Computed values

- PtCr2Te6 in P-31m, #162: r2SCAN+rVV10 largest sphere-integrated spin magnetic moment 3.07 μ_B
- TiV5 in C2/m, #12: DFT-r2SCAN largest sphere-integrated spin magnetic moment 1.57 μ_B
- MnCr2Ti3(PO4)6 in P1, #1: r2SCAN+U largest sphere-integrated spin magnetic moment 4.13 μ_B
- Li3Ce2US6 in C2/m: DFT-r2SCAN largest sphere-integrated spin magnetic moment 2.49 μ_B
- AgCr5S8 in P21/m: DFT-r2SCAN largest sphere-integrated spin magnetic moment 2.68 μ_B
- MnIr5Al4 in P4/mmm: DFT-r2SCAN largest sphere-integrated spin magnetic moment 3.92 μ_B
- AgSeO4 in Pnma: DFT-r2SCAN largest sphere-integrated spin magnetic moment 0.41 μ_B, mean spin splitting ⟨ΔEs⟩ of the filled bands (topmost 1 eV) 0.023 eV, mean spin splitting ⟨ΔEs⟩ of the empty bands (lowest 1 eV) 0.007 eV, energy of the lowest competing magnetic order relative to the lowest altermagnetic order 11 meV per magnetic atom
- CaCrP2O7 in P2_1/c, #14: r2SCAN+U largest sphere-integrated spin magnetic moment 3.18 μ_B, energy of the lowest competing magnetic order relative to the lowest altermagnetic order -5.0 meV per magnetic atom
- VNi9Sb2 in P4/mmm: DFT-r2SCAN largest sphere-integrated spin magnetic moment 0.34 μ_B
- ScFeRu2C in P4/mmm, #123: DFT-r2SCAN largest sphere-integrated spin magnetic moment 2.37 μ_B
- NiInIO6 in P4_2nm, #102: DFT-r2SCAN largest sphere-integrated spin magnetic moment 1.65 μ_B, energy of the lowest competing magnetic order relative to the lowest altermagnetic order -15 meV per magnetic atom
- FeMo3S4 in P-1: DFT-r2SCAN largest sphere-integrated spin magnetic moment 3.28 μ_B
- UNi2P2 in I4/mmm, #139: DFT-r2SCAN largest sphere-integrated spin magnetic moment 2.16 μ_B
- La2MnCrO6 in P21/c: r2SCAN+U largest sphere-integrated spin magnetic moment 3.26 μ_B, mean spin splitting ⟨ΔEs⟩ of the filled bands (topmost 1 eV) 0.022 eV, mean spin splitting ⟨ΔEs⟩ of the empty bands (lowest 1 eV) 0.011 eV, energy of the lowest competing magnetic order relative to the lowest altermagnetic order 2.9 meV per magnetic atom
- Mn2GeO4 in Pnma: r2SCAN+U largest sphere-integrated spin magnetic moment 4.26 μ_B, mean spin splitting ⟨ΔEs⟩ of the filled bands (topmost 1 eV) 0.020 eV, mean spin splitting ⟨ΔEs⟩ of the empty bands (lowest 1 eV) 0.009 eV, energy of the lowest competing magnetic order relative to the lowest altermagnetic order 1.5 meV per magnetic atom
- Fe2VSe4 in Cm: r2SCAN+rVV10 largest sphere-integrated spin magnetic moment 2.99 μ_B
- NbFeB2 in Pnma, #62: DFT-r2SCAN largest sphere-integrated spin magnetic moment 2.15 μ_B, mean spin splitting ⟨ΔEs⟩ of the filled bands (topmost 1 eV) 0.079 eV, mean spin splitting ⟨ΔEs⟩ of the empty bands (lowest 1 eV) 0.069 eV, energy of the lowest competing magnetic order relative to the lowest altermagnetic order 55 meV per magnetic atom
- K2RhF6 in P-3m1: DFT-r2SCAN largest sphere-integrated spin magnetic moment 0.59 μ_B
- AgZn2WO6 in C2/m: DFT-r2SCAN largest sphere-integrated spin magnetic moment 0.42 μ_B
- Zr5Co in Cm, #8: DFT-r2SCAN largest sphere-integrated spin magnetic moment 0.93 μ_B
- Sr2CuIrO6 in I4/m, #87: r2SCAN+U largest sphere-integrated spin magnetic moment 1.11 μ_B
- Sr5Ti5O13 in P-1, #2: r2SCAN+U largest sphere-integrated spin magnetic moment 0.69 μ_B
- Fe(SeO3)F in P2_1/c, #14: r2SCAN+U largest sphere-integrated spin magnetic moment 4.00 μ_B, energy of the lowest competing magnetic order relative to the lowest altermagnetic order -14 meV per magnetic atom
- BaNiS2 in P4/nmm, #129: DFT-r2SCAN largest sphere-integrated spin magnetic moment 1.09 μ_B